DFT results

With r²SCAN+rVV10, we obtain for HgH₂F₅ (P1, No. 1) a maximum spin moment within an atomic sphere of 0.32 μ_B.
Calculations on Hf₂ZrRhAu₂Al₃ (Amm2, No. 38) with r²SCAN yield a position of the reflectivity dip of 510 nm and a reflectance at the dip minimum of 45 %.
Calculations on Co2Fe3V(PO4)6 (P1) with r²SCAN+U yield a 45 component of the elastic stiffness tensor in Voigt notation of -6.0 GPa, a 46 component of the elastic stiffness tensor in Voigt notation of 1.0 GPa and a 56 component of the elastic stiffness tensor in Voigt notation of 8.9 GPa.
Calculations on Ba₃GeSe₄ (Pmn2₁, No. 31) with r²SCAN+rVV10 yield an energy separation between the two highest valence bands of 0.00 eV.
With r²SCAN, we obtain for Rb₂Pb₄O₇ (P1̄, No. 2) a bulk modulus B0 of 40 GPa.
Calculations on Ba(OH)₂·H₂O (Pmc2₁, No. 26) with r²SCAN+rVV10 yield an effective hole mass parallel to a of 2.0 m0, a mh* along c of 2.6 m0 and a hole mass along the b-axis of 20 m0.
Calculations on Ba₂PaZrO₆ (P4/mmm, No. 123) with r²SCAN yield a colour parameter L* of 40, a redness (a*) of -1, a color parameter b* of -3 and a C* of 3.
With r²SCAN, we obtain for Ti₁₀CoAs₅ (I422, No. 97) a calculated Eg of 0.00 eV.